compound; symmetry; system; method; remark; average outward displacement of the defect's nearest neighbors [Å]; largest atomic shift in the host crystal [Å]
trigonal Ag2LaSrGe2; P-3m1, #164; neutral La monovacancy, 24-atom host supercell; DFT (PBEsol); -; -0.034; 0.518
orthorhombic AlGa3P2Sb2; Pmm2, #25; neutral Ga antisite on the Al site, 32-atom host supercell; r2SCAN meta-GGA; -; -0.002; 0.011
monoclinic InAgBaP2; C2/m, #12; neutral Ba monovacancy, 30-atom host supercell; r2SCAN meta-GGA; -; 0.023; 0.309
monoclinic VMo3S6Se2; Cm, #8; neutral S monovacancy (site 6 of 6), 24-atom host supercell; r2SCAN+D3(BJ); -; 0.047; 0.175
Ge2Si; P31m; neutral Ge vacancy (next to 4 Ge), 36-atom cell; r2SCAN meta-GGA; -; -0.161; 0.341
cubic CrCaNaH6; F-43m, #216; neutral Ca monovacancy, 36-atom host supercell; DFT (PBEsol); -; 0.279; 0.282
Si4GeSn3; Pmm2; neutral Si vacancy (site 3 of 3), 32-atom cell; r2SCAN meta-GGA; -; -0.374; 0.606
tetragonal Al6GaAs7; I-4m2, #119; neutral As monovacancy (site 2 of 4), 28-atom host supercell; r2SCAN meta-GGA; -; -0.148; 0.895
trigonal AlGa7Se5S3; P3m1, #156; neutral S monovacancy (site 2 of 3), 48-atom host supercell; r2SCAN+D3(BJ); -; -0.250; 0.250
trigonal AlMn8NbHf2; P3m1, #156; neutral Al antisite on the Hf site (next to 3 Al, 12 Mn and 1 Nb), 36-atom host supercell; r2SCAN meta-GGA; doubtful; -0.019; 0.114
tetragonal Sc2La5Mg; I4mm, #107; neutral Sc antisite on the Mg site, 32-atom host supercell; DFT (PBEsol); -; -0.015; 0.037
monoclinic Al2InNiRh2Hf3; Cm, #8; neutral Hf monovacancy (site 2 of 2), 27-atom host supercell; r2SCAN meta-GGA; -; -0.051; 0.422
trigonal Al5InN3P3; P3m1, #156; neutral P monovacancy (next to 1 Al and 3 In), 48-atom host supercell; r2SCAN meta-GGA; -; -0.102; 0.479
monoclinic Al2InN2P; Cm, #8; neutral N monovacancy (site 3 of 4), 36-atom host supercell; r2SCAN meta-GGA; -; 0.089; 0.347
monoclinic Zn3Mg3S4Se2; Cm, #8; neutral Mg antisite on the Se site (next to 1 Mg and 3 Zn), 36-atom host supercell; HSE06 hybrid DFT; -; -0.260; 1.430
cubic NbNa3Se4; I-43m, #217; neutral Na monovacancy, 32-atom host supercell; r2SCAN meta-GGA; -; 0.047; 0.476